Computed values

According to r²SCAN ΔSCF on r²SCAN+rVV10 geometries, an O atom (in O3; bonded to O, and to C of the surface) of reacted O3 (turned into CH3O3 (with CH3 from the slab, on Si)) on α-cristobalite SiO2(101) with 4.9 Si-CH3 per nm² (coverage 0.61 per nm²) (remark: its lab check passed, but had no case like this; other products may be lower) has an initial-state contribution to the O 1s core-level shift relative to the substrate peak of 2.44 eV.

According to PBEsol ΔSCF on HSE06 geometries, an O atom (bonded to 2 Si at 1.61 to 1.65 Å with an angle of 138°; 2.4 Å from the defect's centre; 0.3 Å into the amorphous SiO2 from the interface) at an O vacancy with added H (charge 0; spin moment 1 μB; 1.1 Å into the Si from the interface) in a stack of model 2 of the SiO₂/Si(001) interface (remark: atoms' shifts narrowly missed their lab check; one small model of the interface; the passivant doesn't stay bonded at the defect) has an initial-state term of ΔEB(O 1s) relative to the same atom in the defect-free model of 0.12 eV and a final-state (screening) contribution to the O 1s binding energy shift relative to the same atom in the defect-free structure of -0.20 eV.